Within PET-MAD-S 1.6 (machine-learned potential), cubic Ba3Ru4Ga4 (space group I-43m, cubic) is found to have a formation energy of -0.29 eV/atom.

Sb4P2TeS3 (space group Cm) was studied in rev-vdW-DF2, where its formation energy equals -0.18 eV/atom.

Within GGA-PBEsol, Sn6S5 (space group C2/m) is found to have a formation energy of -0.36 eV/atom.

Within DFT-LDA, tetragonal Mg4Sc6HfZr (space group I4/mmm, tetragonal) is found to have a formation energy of -0.03 eV/atom.

Within r²SCAN, Sn2TeSeO10 (space group C2) is found to have a formation energy of -1.12 eV/atom.

Within r²SCAN, CaMgMo2O8 (space group P422) is found to have a formation energy of -2.57 eV/atom.

hexagonal Rh3In (space group P6_3/mmc, hexagonal) was studied in rSCAN (remark: doubtful: it includes the strain energy of another functional's geometry), where its formation energy equals -0.21 eV/atom.

Within SevenNet-l3i5 (machine-learned potential), Y3ScIn2N6 (space group Pmmm) is found to have a formation energy of -1.07 eV/atom.